formula  space group  system  functional  magnetic moment per atom [Bohr magnetons per atom]
tetragonal Ni₅LiP  P4/mmm, tetragonal  ε = +4.5% along [110], all other strain components zero  r2SCAN  0.2
tetragonal Sc₅HfMn₄  P4/mmm, tetragonal  -  r2SCAN  1.3
trigonal Co₂Pt₇  P3̄1m, trigonal  -  BLYP  0.7
Rb2CuCrCl6  P-3m1  spins 120° spiral  LDA  0.0
orthorhombic Fe₂NiPtGe₈  Immm, orthorhombic  -  HSE06  0.2
monoclinic CuOF  C2/m, monoclinic  -  HSE12s  0.3
tetragonal Ti₃Cu₄  I4/mmm, tetragonal  -1.6% [001] uniaxial strain  r2SCAN  0.1
orthorhombic Co₄Al₃Ge  Pmmm, orthorhombic  ε = -3% along [001], all other strain components zero  PBEsol  0.2
trigonal Mn₂GeBr₆  P3̄1m, trigonal  67% unlike-species pairs, P3̄1m ordering  rev-vdW-DF2  1.1
Y5ScFe2O2  Amm2  -  r2SCAN  0.2
tetragonal MnPd₃Zn₄  P4/mmm, tetragonal  (001) plane strained biaxially by +1%  r2SCAN  0.4
hexagonal FeRh₃  P6₃/mmc, hexagonal  cell parameters taken from NbRh₃  PBEsol  0.9